Simulation summary

crystal, system, functional, remark, out-of-plane translational kinetic energy of the CuF group at time 15.4 fs [eV], out-of-plane translational kinetic energy of the CuF group at time 30.9 fs [eV], out-of-plane translational kinetic energy of the CuF group at time 50.48 fs [eV], out-of-plane translational kinetic energy of the CuF group at time 70.04 fs [eV], out-of-plane translational kinetic energy of the CuF group at time 92.92 fs [eV], out-of-plane translational kinetic energy of the CuF group at time 122.34 fs [eV]
"initially bare Cu(111), then modified (added F: 4.6 per nm²)", "recoil ejection of CuF from the surface, kick along the outward normal to the group CuF as a whole with ligands that it shared with its neighbours, which has 9 Cu-Cu and 2 F-Cu bonds to the surface and whose Cu lies 1.45 Å below the highest atom, 0.66 nm² cell at 0 K, one trajectory after a recoil of 5.387 eV", r2SCAN molecular dynamics, "may be off, as the trajectory didn't conserve energy well", 4.75, 3.87, 2.97, 2.17, 1.49, 1.09